First-principles data

We ran DFT-PBEsol on Mn3Ir13 (Amm2, orthorhombic) (remark: not the ground state) and found that its net moment is 0.4 μB per atom. We ran WC on Ba2CrNbO6 (Fm-3m) (+1.6% uniaxial strain along [111]) (remark: not the ground state) and found that its net moment is 0.3 μB per atom.